According to hybrid DFT (HSE06), interstitial Cl in 4H-SiC (P63mc) (in the lowest form on its migration path) (remark: a rival form or path lies close; not checked against measurements) has a relaxation volume (charge -1, Fermi level at the valence band top) of 19.1 Å³ and a relaxation volume (charge -1, Fermi level at the conduction band bottom) of 18.7 Å³.

According to r2SCAN+rVV10, polar orthorhombic HfO2 doped with 6.25% Y (cation-site basis) with both compensating (1.56%) and uncompensated (3.12%) vacancies on the O sites (no applied stress, one quasirandom Hf30Y2O61 supercell, single-domain homogeneous reversal, Pbcm-mediated, O crossing from one side of the cation planes to the other) (remark: an electronic state is unsure) has a volume per cation site (at the transition state) of 32.36 Å³ and a calculated band gap (at the transition state) of 0.76 eV.

According to B3LYP-D4/C-PCM with 12 explicit outer waters, aqueous [Sn(HO2)3(OH)3]²⁻ (octahedral, singlet, ligand bound by 3 O, protonated at O ×3; ligand, in any protonation state: peroxide) has a mean bond length from Sn to the ligand's O of 2.151 Å, a mean bond length from Sn to hydroxide of 2.053 Å, a number of hydrogen bonds donated to the outer waters of 3 and a number of hydrogen bonds accepted from the outer waters of 10.

At the hybrid DFT (HSE06) level, V_O near the SiO2/4H-SiC(11-20) interface (0.6 Å deep in the a-SiO2 layer measured from interface 2, bonded to 1 C and 1 Si) (remark: one site in one model; shallow levels aren't counted) shows a stable charge with the Fermi level at the VBM of 4H-SiC of 1 e and a stable charge with the Fermi level at the CBM of 4H-SiC of 0.00 e.

At the r2SCAN+rVV10//rev-vdW-DF2 level, the surface reaction CH2N_ads → HCN_ads + H_ads on single-crystal Ru(10-11) (remark: the same calculation in rev-vdW-DF2 missed its lab check) shows an activation barrier from the adsorbed reactant of 0.40 eV.

At the r2SCAN+rVV10 level, an unsupported 6-cation-layer Hf0.5Zr0.5O2 (100) slab cleaved from the monoclinic P21/c phase (cations ordered in alternating Hf and Zr planes, 2 H2O per surface, in-plane cell area 27 Å²) (remark: not checked against measurements) shows a surface stress along the cell's 5.21 Å edge (positive if tensile) of 0.49 N/m, a surface stress perpendicular to the cell's 5.21 Å edge (positive if tensile) of -1.17 N/m and a magnitude of the shear surface stress along the cell's 5.21 Å edge of 0.00 N/m.

According to HSE06 ΔSCF on r2SCAN+rVV10 geometries, a surface O atom (bonded to 3 Hf, and to Hf of the adsorbate; 1.4 Å below the adsorbate-free surface's top heavy atom) beside the adsorbed product of the step O-H* + HfBr4 → O-HfBr3* + HBr on hydroxylated (-111) face of monoclinic-phase HfO2 bearing 2.3 terminal and 2.3 bridging OH groups per square nanometer (at a coverage of 0.76/nm²) (remark: its lab check passed, but had no case like this; the product may have lower forms) has a core-level O 1s binding energy (from the vacuum level of the adsorbate-free surface, calibrated to one measured line) of 535.17 eV and a core-level O 1s binding-energy shift (relative to the substrate's own line) of -0.03 eV.

According to LAK on r2SCAN geometries, an O atom (bonded to 2 In, 1 Ga and 1 Zn; 3.38 Å from the defect) at an O vacancy holding one H (charge +1; as H on metal; the missing O was bonded to 1 In, 1 Ga and 2 Zn; nearest metals Zn at 2.1 Å, Ga at 2.1 Å, In at 2.1 Å, Zn at 2.3 Å and Zn at 3.3 Å) in InGaZnO4 (amorphous) (remark: such values missed their lab check; a learned potential made the glass) has a quadrupole coupling C_Q of ¹⁷O of 3.25 MHz.

At the rev-vdW-DF2//r2SCAN+rVV10 level, the reaction Hf(NMe2)4 → Hf(NMe2)3* + NMe2* (Hf(NMe2)4 = tetrakis(dimethylamido)hafnium) at a full inhibitor layer of butylphosphonic acid (bound by BuPO3H2 → PC4H10O3* + ½ H2; 5.4 per nm²) on clean (111) facet of Cu (surface cell area 1.48 nm²) (remark: not checked against measurements; a surface atom is drawn up, over an unknown barrier; from a constrained structure, not a true saddle; its electronic state is in doubt) shows a transition-state energy (relative to the separated reactants) of 3.36 eV and an activation barrier (from the adsorbed state) of 3.84 eV.

According to LAK on r2SCAN geometries, As-substituted 4H-SiC (P63mc, 2.78% of C atoms replaced, dopant density 1.3×10²¹ cm⁻³) (periodically repeated neutral dopants, h site coordinated by 4 Si, r2SCAN lattice constants of the pristine host, site symmetry 3m, no SOC) (remark: not checked against measurements; another form is close in energy, and other methods may prefer it) has a band velocity relative to the undoped band's (corrected for the array's band folding, at the Fermi surface) of 0.99, a spectral weight kept by the unfolded band (at the Fermi surface) of 79 %, a share of the band on As (at the Fermi surface) of 2.9 % and a share of the band on the replaced atom before doping (at the Fermi surface) of 0.7 %.

According to HSE06 on r2SCAN geometries, an In atom (bonded to 5 O; 2.66 Å from the defect) at interstitial H (charge -1; as a hydroxyl; nearest metals In at 2.4 Å, In at 2.7 Å, In at 2.7 Å, In at 2.7 Å and In at 2.8 Å) in a-In-Zn-O (cation ratio In:Zn = 5:1) (remark: such values missed their lab check, which had only other elements; a learned potential made the glass; it may ionize in a larger cell; metals trap two of the electrons, and in HSE06 such forms are almost never as stable as charge +1; the sign means little, as η is near 1) has a quadrupole coupling C_Q of ¹¹⁵In of -85 MHz.

At the r2SCAN on PBEsol geometries level, Ta_Al at the 1/2⟨110⟩ edge dislocation in cubic aluminium (No. 225) (slip vector 1/2⟨110⟩ on (111), line sense along ⟨112⟩, one defect per 9.8 Å of dislocation length) (remark: this method missed its lab check; only the best place tried, as it's hardly bound or is repelled) shows a binding energy to the dislocation (positive if they attract) of -0.03 eV.

According to PBEsol with a finer k-mesh on r2SCAN+rVV10 geometries, a metal-ferroelectric-metal stack of (001)-oriented P4mm BaTiO3 and Rh(001) electrodes at zero bias (17 cation planes thick, ending in BaO, fcc Rh strained to fit the film, abrupt single-domain model) (remark: the same calculation in HSE06 missed its lab check; a band edge may be pinned at the Fermi level) has an electron barrier (interface that the polarization points away from) of 0.24 eV, an electron barrier (interface that the polarization points toward) of 0.57 eV, a hole barrier (interface that the polarization points away from) of 1.59 eV and a hole barrier (interface that the polarization points toward) of 1.26 eV.

According to r2SCAN-D4//PBE0-D3(BJ), the gas-phase reaction La(OMe)3 → La(OMe)2 + OMe (remark: not checked against measurements) has a bond dissociation enthalpy at 298 K of 423.6 kJ/mol.

At the PBE0-D3(BJ) level, the gas-phase reaction Zr(NMe2)3(hmds) → Zr(NMe2)3 + hmds (hmds: bis(trimethylsilyl)amido) (remark: not checked against measurements) shows a bond dissociation enthalpy at 298 K of 448.1 kJ/mol and a reaction entropy at 298 K and 1 bar of 224 J/(mol K).

According to RPBE on r2SCAN geometries, Co migration by the vacancy mechanism in TiC (Fm-3m) (on C's site, paired with a vacancy of C) (remark: not checked against measurements) has a solute-vacancy binding energy (positive if they attract) of 0.22 eV.

At the B2GP-PLYP-D3(BJ)//ωB97X-D3(BJ) level, the gas-phase dissociative electron attachment e⁻ + GeBr2I → GeBr2⁻ + I (remark: not checked against measurements) shows a thermochemical threshold energy at 0 K of -0.66 eV.

At the r2SCAN+rVV10 level, a shorted metal-ferroelectric-metal structure of Pca2_1 Hf0.5Zr0.5O2(111) with Ru(0001) as top and bottom electrodes (6 cation planes thick, ordered alloy, hcp Ru strained to fit the film, abrupt single-domain model, polarization counted from cubic fluorite, polarized from bottom to top, with one added H atom just under cation plane 3 from the bottom (by its place in the cubic fluorite), one per 45 Å², neutral cell) (remark: not checked against measurements) shows a distance from the added H to the nearest O (after relaxation) of 0.97 Å and a distance from the added H to the nearest Hf (after relaxation) of 2.42 Å.

According to DFT (r2SCAN), the Σ67 [-111](972) STGB in fcc Rh (remark: not checked against measurements) has a work of separation of 3.82 J/m².

According to RPBE//rev-vdW-DF2, a (201) slab of orthorhombic titanium monosilicide (No. 62) (outer planes as cut: TiSi/Ti/Ti/TiSi at depths of 0.0/0.6/0.7/1.3 Å, axes: 6.5 × 3.6 × 5.0 Å) (remark: not checked against measurements) has a surface energy (at mid-range chemical potentials) of 2.47 J/m².

According to B2GP-PLYP-D3(BJ)//ωB97X-D3(BJ), the gas-phase dissociative electron attachment e⁻ + ZnMe(nPr) → Zn(nPr)⁻ + CH3 (remark: not checked against measurements) has a thermochemical threshold energy at 0 K of 2.22 eV.

At the optB88-vdW//rev-vdW-DF2 level, the reaction CHCHCCHC* → CHCCHC* + CH* on Co(0001) (remark: not checked against measurements) shows a reaction energy (each species adsorbed separately) of 0.16 eV.

At the ωB97X-D3(BJ) level, the product complex of the gas-phase abstraction RuCl4 + H → RuCl3 + HCl (doublet) (remark: a ground state's spin is unsure; spin-contaminated) shows an entropy at 298 K and 1 bar relative to the separated reactants of -68.1 J/(mol K).

At the HISS level, an O vacancy near the monoclinic-HfO2(001)/amorphous-SiO2 interface (6.0 Å into the amorphous SiO2 from interface 1, total charge 0, reaction: Si-Si + H2 → Si-H + H-Si) (remark: one path at one site in one model; an end point may not be fully relaxed; the path dips below its start; the reactants have a lower arrangement; not checked against measurements) shows an energy of the initial state relative to the neutral site alone and H2 in the gas of 0.11 eV.

At the ωB97M-V/SMD//B3LYP-D4 level, the reaction intermediate for Si–O bond cleavage by OH⁻ in the SiO2 cluster model Si(OH)3-OSiH3 in aqueous solution (no further explicit waters, etchant at 1 mol/L, associative path; at this point: adduct) shows a Si-O Wiberg bond order (bond to the leaving group) of 0.52, an intrinsic atomic orbital charge on the central Si of 1.86 e and an intrinsic atomic orbital charge on the leaving O of -1.05 e.

At the LAK on r2SCAN geometries level, an O atom (bonded to 3 In; 3.64 Å from the defect) at an O vacancy holding two H (charge 0; as two H on metals; the missing O was bonded to 4 In; nearest metals In at 2.0 Å, In at 2.1 Å, In at 2.9 Å, In at 3.2 Å and In at 3.6 Å) in In2O3 (amorphous) (remark: such values missed their lab check; a learned potential made the glass; the structure isn't a minimum in HSE06) shows a quadrupole coupling C_Q of ¹⁷O of 4.77 MHz.

According to rev-vdW-DF2, cyclo[CH(SiH)CHCHCHCH]* → cyclo[CH(Si)CHCHCHCH]* + H* on Ni/Si-terminated NiSi(111) (remark: this method missed its lab check; the saddle is mainly another motion than the bond's breaking) has an activation barrier from the adsorbed reactant of 0.59 eV.

At the LAK on r2SCAN geometries level, a Zn atom (bonded to 4 O; 3.81 Å from the defect) at an O vacancy holding one H (charge +1; as H on metal; the missing O was bonded to 1 In, 1 Ga and 1 Zn; nearest metals Ga at 1.8 Å, Zn at 1.9 Å, In at 2.2 Å, In at 3.5 Å and Ga at 3.5 Å) in amorphous InGaZnO_x (In/Ga/Zn molar ratio 2/1/2) (remark: such values missed their lab check; a learned potential made the glass; the sign means little, as η is near 1) shows a quadrupole coupling C_Q of ⁶⁷Zn of 13.2 MHz.

At the ωB97M-V//ωB97X-D3(BJ) level, the gas-phase dissociative ionization e⁻ + Si(NMe2)3(OMe) → Si(NMe2)3⁺ + OCH3 + 2 e⁻ (remark: not checked against measurements) shows a thermochemical threshold energy at 0 K of 10.01 eV.

According to r2SCAN+rVV10, a metal-ferroelectric-metal stack of (001)-oriented P4mm PbTiO3 and Pt(001) electrodes at zero bias (17 cation planes thick, ending in PbO, fcc Pt strained to fit the film, abrupt single-domain model, with La in place of all the outermost cations at its top interface) (remark: not checked against measurements; carriers spilled into the film in r2SCAN+rVV10, so barriers and fields reflect a pinned band edge, not the interface; a band edge is near the Fermi level in r2SCAN+rVV10, so carriers may spill into the film; such voltages were far off in lab checks, mostly with the wrong sign) has a built-in voltage (top electron barrier minus bottom, at zero displacement field) of -0.56 V.

At the DFT (r2SCAN) level, a Ga atom (neighbours O at 1.82, 1.85 and 1.86 Å; nearest metal Ga at 3.04 Å; 1.83 Å from the defect) with the most spin in its sphere at an O vacancy holding one H (charge 0; as H on metal; the missing O was bonded to 1 Ga and 3 Zn; nearest metals Zn at 1.4 Å, Ga at 1.8 Å, Ga at 3.2 Å, Zn at 3.4 Å and Ga at 3.6 Å) in amorphous InGaZnO_x (In/Ga/Zn molar ratio 1/3/2) (remark: not checked against measurements; a learned potential made the glass; this method's Ga and In couplings were 30 to 70% too small in two measured radicals; the isotropic part lacks core polarization; this form is never the stable one in HSE06) shows an isotropic ⁶⁹Ga hyperfine coupling of 1575 MHz, a principal ⁶⁹Ga hyperfine value (smallest in size) of 1506 MHz, a principal ⁶⁹Ga hyperfine value (middle in size) of 1510 MHz and a principal ⁶⁹Ga hyperfine value (largest in size) of 1709 MHz.

According to DFT (r2SCAN), polar orthorhombic (Pca21) Hf0.5Zr0.5O2 with La on 6.25% of the cation sites and compensating vacancies on 1.56% of the O sites ((111) film at +1% biaxial strain, one quasi-random Hf15Zr15La2O63 cell, single domain, axis 1 the long one and 3 along the polarization as counted from fluorite) (remark: not checked against measurements) has an elastic constant C11 of 296 GPa, an elastic constant C22 of 354 GPa, an elastic constant C33 of 359 GPa, an elastic constant C23 of 116 GPa, an elastic constant C13 of 86 GPa and an elastic constant C12 of 109 GPa.